DFT results

Task: estimate the r²SCAN result for SiGe (Amm2, no. 38).
Answer: average volume per atom 21.4 Å3/atom

Q: What does GFN1-xTB (tight binding) give for Ga4As3Bi (Pmm2) (at 2 GPa)?
A: The average volume per atom is 26.1 Å3/atom.

Q: What does HSE06@PBE give for PbZnS2 (R3m, no. 160)?
A: The theoretical direct band gap is 2.335 eV.

Task: estimate the GGA-PBE result for MgMnSSe (Pmm2, no. 25) (remark: not the ground state).
Answer: net magnetization 1.25 Bohr magnetons per atom